First-principles data

Q: What does r²SCAN give for gallium-doped zinc blende Al₀.₈₃Sc₀.₁₇N, 16.7 at.% on the cation sublattice (stress-free, one quasi-random Al32Sc8Ga8N48 cell) (remark: not checked against measurements)?
A: The energy relative to the wurtzite phase is 66.4 meV per formula unit.

Task: estimate the LDA result for Mg/Mo co-substituted AlN in the layered hexagonal phase, kept flat, with cation-site fractions of 25% and 8.33%, respectively (stress-free, one quasi-random Al32Mg12Mo4N48 cell) (remark: not checked against measurements; a structure has almost no gap, so the k-mesh may be too coarse; sensitive to the k-mesh or electronic state).
Answer: energy relative to the wurtzite phase 56.0 meV per formula unit

Q: What does HSE06 on r²SCAN+rVV10 geometries give for zinc blende GaN with Dy on 16.7% of the cation sites (stress-free, one quasi-random Ga40Dy8N48 cell) (remark: not checked against measurements)?
A: The energy relative to the wurtzite phase is 50.7 meV per formula unit.

Q: What does HSE06 on r²SCAN+rVV10 geometries give for cubic (zinc blende) AlN with 4.17% cation substitution by Mg and 4.17% anion substitution by O (stress-free, one quasi-random Al46Mg2N46O2 cell) (remark: not checked against measurements)?
A: The energy relative to the wurtzite phase is 54.7 meV per formula unit.

Task: estimate the r²SCAN+rVV10 result for gallium-doped zinc blende Al₀.₆₇Sc₀.₃₃N, 50 at.% on the cation sublattice (stress-free, one quasi-random Ga24Sc16Al8N48 cell) (remark: not checked against measurements).
Answer: energy relative to the wurtzite phase 68.6 meV per formula unit

Q: What does r²SCAN+rVV10 give for NaCl-type GaN with 25% Ca and 12.5% Ta substitution on the cation sublattice (stress-free, one quasi-random Ga30Ca12Ta6N48 cell) (remark: this method missed its lab check)?
A: The energy relative to the wurtzite phase is 261.8 meV per formula unit.

Q: What does r²SCAN give for lanthanum-doped zinc blende Al₀.₈₃Sc₀.₁₇N, 4.17 at.% on the cation sublattice (stress-free, one quasi-random Al38Sc8La2N48 cell) (remark: not checked against measurements)?
A: The energy relative to the wurtzite phase is 77.2 meV per formula unit.

Task: estimate the LDA result for layered hexagonal Ga₀.₇₅Sc₀.₂₅N doped with 16.7 cat% Y, held flat (stress-free, one quasi-random Ga28Sc12Y8N48 cell) (remark: not checked against measurements).
Answer: energy relative to the wurtzite phase 143.4 meV per formula unit